ferroelectric orthorhombic hafnium(IV) oxide, zirconium-on-hafnium substitution neighboring a titanium-on-hafnium substitution (Zr(Hf)–Ti(Hf)), charge -1, spin 1/2, about C1 symmetry, nucleus: Hf with 7 O at 2.05 to 2.29 Å, 3.37 Å from the atom with the most spin
functional: r2SCAN on HSE06 geometries
remark: hardly checked against measurements for such a metal; the electron may be partly the host's own; the isotropic part lacks core polarization
A_iso(¹⁷⁷Hf): 6.79 MHz
¹⁷⁷Hf anisotropic hyperfine parameter b (A∥ = a + 2b): -0.20 MHz